Computed values

formula & space group & case & theory & remark & result \\
\hline
Hg2Sn4TeSSe4 & Cmmm & - & r²SCAN-L & - & D(E) averaged from about 0.4 eV below to about 0.4 eV above EF 0.331 states/eV per atom \\
BiOSc₂ & P4/nmm, No. 129 & neutral O self-interstitial, 32-atom host supercell & r²SCAN-L & - & D(E) averaged from about 0.4 eV below to about 0.4 eV above EF 0.409 states/eV per atom \\
As₆Ge₃Li₂Si & P1, No. 1 & - & DFT-LDA & - & D(E) averaged from about 0.4 eV below to about 0.4 eV above EF 0.119 states/eV per atom \\
CNZr₃ & R3m, No. 160 & - & r2SCAN meta-GGA & doubtful: the average over energy may be far from the value at the Fermi level itself, and can even change the other way & D(E) averaged from about 0.4 eV below to about 0.4 eV above EF 0.508 states/eV per atom \\
MnSiY & Pnma, No. 62 & neutral Mn self-interstitial, 24-atom host supercell & r2SCAN meta-GGA & - & D(E) averaged from about 0.4 eV below to about 0.4 eV above EF 0.587 states/eV per atom; spin polarisation near the Fermi level -7.16 %; total spin moment per cell 4.013 μ_B; largest local spin magnetic moment μ_spin 3.825 μ_B \\
La4Ga2Al & R-3m & Tl substituting for Ga, 1 in 8 & HSE06 hybrid DFT & - & D(E) averaged from about 0.4 eV below to about 0.4 eV above EF 0.746 states/eV per atom \\
Ag₄Ca₃Sr & Pmm2, No. 25 & - & HSE06 hybrid DFT & - & D(E) averaged from about 0.4 eV below to about 0.4 eV above EF 0.465 states/eV per atom \\
La₃Si₄Sr₃ & C2, No. 5 & neutral Sr-on-La antisite defect (site 1 of 2), 30-atom host supercell & HSE06 hybrid DFT & - & D(E) averaged from about 0.4 eV below to about 0.4 eV above EF 0.511 states/eV per atom \\
NaCl-type scandium monoselenide & - & substitutional Bi impurity at the Sc site, 1 out of 16 & DFT-LDA & - & D(E) averaged from about 0.4 eV below to about 0.4 eV above EF 0.682 states/eV per atom \\
AgCu₂Y₅ & I4/mcm, No. 140 & neutral vacancy on the Y sublattice (14-fold site), 32-atom host supercell & r2SCAN meta-GGA & - & D(E) averaged from about 0.4 eV below to about 0.4 eV above EF 1.095 states/eV per atom \\
BaK₂O₉Ta₃ & P3̄m1, No. 164 & - & HSE06 hybrid DFT & - & D(E) averaged from about 0.4 eV below to about 0.4 eV above EF 0.136 states/eV per atom \\
Ba₃CaO₉Sn₂ & P3̄m1, No. 164 & neutral vacancy on the Ba sublattice (site 1 of 2), 30-atom host supercell & r²SCAN+D3(BJ) & - & D(E) averaged from about 0.4 eV below to about 0.4 eV above EF 0.943 states/eV per atom \\
LaN₂W & C2/m, No. 12 & - & DFT-LDA & - & D(E) averaged from about 0.4 eV below to about 0.4 eV above EF 0.336 states/eV per atom \\
WRu3Si2 & P4/mmm & - & BLYP & - & D(E) averaged from about 0.4 eV below to about 0.4 eV above EF 0.410 states/eV per atom \\
CoNi₃Pt₄Si₄ & Pm, No. 6 & neutral vacancy on the Si sublattice (next to 2 Co, 4 Ni and 3 Pt), 24-atom host supercell & r2SCAN meta-GGA & - & D(E) averaged from about 0.4 eV below to about 0.4 eV above EF 0.577 states/eV per atom \\
FeGeNb & Pnma, No. 62 & - & TM & - & D(E) averaged from about 0.4 eV below to about 0.4 eV above EF 0.736 states/eV per atom \\
IrRhTaZn & I4̄m2, No. 119 & neutral Ta-on-Zn antisite defect, 32-atom host supercell & r²SCAN+SOC & - & D(E) averaged from about 0.4 eV below to about 0.4 eV above EF 0.373 states/eV per atom \\
TaRh5Ga4 & P4/mmm & - & r2SCAN meta-GGA & - & D(E) averaged from about 0.4 eV below to about 0.4 eV above EF 0.347 states/eV per atom \\
BaCu₄FeLa₄O₁₃ & P4/m, No. 83 & - & HSE06 hybrid DFT & - & D(E) averaged from about 0.4 eV below to about 0.4 eV above EF 0.101 states/eV per atom; spin polarisation near the Fermi level -0.76 %; largest local spin magnetic moment μ_spin 4.064 μ_B \\
Mg6Bi2N & Fm-3m & - & HSE06 hybrid DFT & - & D(E) averaged from about 0.4 eV below to about 0.4 eV above EF 0.294 states/eV per atom \\
GdO₃Ti & Pnma, No. 62 & - & OFR2 & doubtful & D(E) averaged from about 0.4 eV below to about 0.4 eV above EF 0.375 states/eV per atom; spin polarisation near the Fermi level -88.21 %; largest local spin magnetic moment μ_spin 6.525 μ_B \\
AgPd₅Se & P4/mmm, No. 123 & substitutional Mn impurity at the Pd site (12-fold site), 1 out of 20 & r2SCAN meta-GGA & - & D(E) averaged from about 0.4 eV below to about 0.4 eV above EF 0.467 states/eV per atom; spin polarisation near the Fermi level -4.32 %; total spin moment per cell 4.87 μ_B; largest local spin magnetic moment μ_spin 4.409 μ_B \\
D022 niobium trialuminide & I4/mmm, No. 139 & substitutional Cu impurity at the Al site (site 2 of 2), 1 out of 27 & r2SCAN meta-GGA & - & D(E) averaged from about 0.4 eV below to about 0.4 eV above EF 0.245 states/eV per atom \\
AlC₃Ta₄ MAX phase & - & substitutional Cu impurity at the Al site, with 16.7% copper & HSE06 hybrid DFT & - & D(E) averaged from about 0.4 eV below to about 0.4 eV above EF 0.211 states/eV per atom \\